## orthorhombic YCoC₂ (space group Amm2)
r2SCAN results
shear modulus: 103 GPa
Young's modulus: 258 GPa
Poisson ratio: 0.26
density: 5.98 g/cm³
hydrostatic bulk modulus: 170 GPa
universal anisotropy index: 0.45